{"compound": "TiNb4In", "space_group": "Cm", "method": "r2SCAN", "shear modulus of elasticity [GPa]": 49, "elastic modulus [GPa]": 131}
{"compound": "Ti4SnSb", "space_group": "P-6m2", "method": "r2SCAN", "B0 [GPa]": 118}